PET-MAD-S 1.6+D3(BJ) (machine-learned potential) predicts that Sb4S2Te3Se [Pm] has a formation energy of -0.24 eV per atom. PBEsol predicts that MnAl [Pm-3m] (-1.6% biaxial strain in the (110) plane) (remark: doubtful) has a strain energy E_s of 6.457 meV atom⁻¹. PBEsol+D3(BJ) predicts that GaAlPSb [Pmm2] (remark: doubtful: it includes the strain energy of another functional's geometry) has a formation energy of -0.17 eV per atom. rev-vdW-DF2 predicts that HfV2S3Se3 [P3m1] (remark: doubtful: it includes the strain energy of another functional's geometry) has a formation energy of -1.03 eV per atom. r²SCAN gives GaAl3P2As2 [Pmm2] (under 4.5 GPa) a lowest Γ-point phonon frequency excluding acoustic modes (imaginary reported as negative) of 86.34 1/cm, a κ_l,avg (300 K) of 43.71 W m⁻¹ K⁻¹ and a lattice thermal conductivity (κ_xx + κ_yy + κ_zz)/3 at 300 K with one isotope per element of 44.22 W m⁻¹ K⁻¹. r2SCAN+SOC gives Cs2KAt3 [P-3m1] a directionally averaged hole effective mass (harmonic mean) of 0.786 m₀. PBEsol predicts that YZrIn [P63/mmc] has a product of resistivity and electron mean free path in the ab plane of 20.86 10⁻¹⁶ Ω m², a product of resistivity and electron mean free path along the c direction of 6.269 10⁻¹⁶ Ω m², a Poisson's ratio from the Hill-averaged bulk and shear moduli of 0.306, a polycrystalline longitudinal elastic wave velocity v_l of 4.335 km s⁻¹, a transverse wave speed c_T in a polycrystalline solid of 2.292 km s⁻¹ and an elastic Debye temperature θ_D of 263.4 K. PET-MAD-S 1.6+D3(BJ) (machine-learned potential) gives CsClF2 [C2/m] (remark: without LO-TO splitting) a highest-frequency Γ mode without LO–TO splitting of 459 1/cm.